{"compound": "amorphous InGaZnO_x (In/Ga/Zn molar ratio 3/2/1)", "system": "O atom (neighbours In at 2.07 Å (which has 6 O), In at 2.16 Å (6 O), In at 2.18 Å (6 O); 2.43 Å from the defect) at an O vacancy holding one H (charge -1; as H on metal; the missing O was bonded to 2 In and 1 Ga; nearest metals Ga at 1.7 Å, In at 1.8 Å, In at 2.2 Å, Ga at 3.1 Å and Ga at 3.4 Å)", "method": "LAK ΔSCF on r2SCAN geometries", "remark": "not checked against measurements; a learned potential made the glass; it may ionize in a larger cell; metals trap two of the electrons, and in HSE06 such forms are almost never as stable as charge +1; without the cell's charged background, about 0.2 eV higher per unit of positive charge", "core-level O 1s binding-energy shift (relative to its element's mean in the defect-free film) [eV]": -0.92}
{"compound": "diamond cubic Si", "space_group": "Fd-3m", "system": "Al on Si's site next to interstitial Fe, charge +1, Cs symmetry", "method": "HSE06 at r2SCAN's lattice", "mean distance from Al to 2 Si neighbours (for the defect's Al, 64-site cell, one k-point) [Å]": 2.409}